r²SCAN gives Rb3Ba2CeO6 (C2/m) a spin wave stiffness of 692 meV Å² and an exchange stiffness of 1.1 pJ/m.

r²SCAN predicts that ordered V3Ge0.5Si0.5 (Pm-3) has a spin wave stiffness of 657 meV Å² and an exchange stiffness of 3.5 pJ/m.